Computed values

diamond-cubic Ge, vacancy-Si pair (V_Ge–Si_Ge), M_tot = 1 μ_B at q = -1, M_tot = 2 μ_B at q = -2
functional: DD-r²SCAN
remark: the spin is unsure; the pair isn't bound at some charges; such values missed their lab check
luminescence band width at 0 K for capture of an electron by the defect with charge -1: 0.06 eV
FWHM at 0 K of the luminescence from hole capture by a centre of charge -2: 0.03 eV